Calculated properties

Calculations on Ag3Zn2Al (Cmmm) with DFT (r2SCAN) yield a formation energy of -0.03 eV atom⁻¹.

Calculations on BaSr2SiO5 (Fmmm, no. 69) with DFT-PBEsol yield a formation energy of -2.97 eV atom⁻¹.